{"compound": "gas-phase reaction BEt3 + HF → BEt2F + C2H6", "method": "transition-state theory on CCSD(T)//PBE0-D3(BJ)", "remark": "not checked against measurements; the barrier from the reactants' complex may be much higher", "log10(k′/s⁻¹), with k′ the pseudo-first-order rate constant at 100 Pa co-reactant and 200 °C": -6.3, "log10(k′/s⁻¹), with k′ the pseudo-first-order rate constant at 100 Pa co-reactant and 300 °C": -4.7, "log10(k′/s⁻¹), with k′ the pseudo-first-order rate constant at 100 Pa co-reactant and 400 °C": -3.6}
{"compound": "third transition state in the aqueous cleavage of the Si-Si bond of SiH-Si at a corner of a ten-atom cage cut from silicon and capped with H, as on a (111) face (a cluster model of silicon) by water", "system": "3 further explicit waters, in pure water, associative path; at this point: 2 H transfers", "method": "ωB97M-V/SMD//B3LYP-D4", "central Si atomic charge (IAO) [e]": 0.70, "IAO partial charge of the leaving silicon atom [e]": -0.10}
{"compound": "diamond-cubic germanium", "space_group": "Fd-3m, cubic", "system": "Ge self-interstitial, net spin 0 μB at charge +2 and 1 μB at charge +1", "method": "DD-r²SCAN", "remark": "one charge is never the lowest (negative U); from an extrapolated curve; such values missed their lab check", "reorganization energy in charge state +1, from the optimized geometry of charge state +2 [eV]": 0.41}
{"compound": "gaseous LaBr⁺", "system": "doublet, cation of: lanthanum monobromide", "method": "ωB97X-D3(BJ)", "Hirshfeld charge of the lanthanum atom [e]": 1.16, "Hirshfeld charge of the bromine atom [e]": -0.16, "net Hirshfeld spin population at the La site": 0.99, "net Hirshfeld spin population at the Br site": 0.01}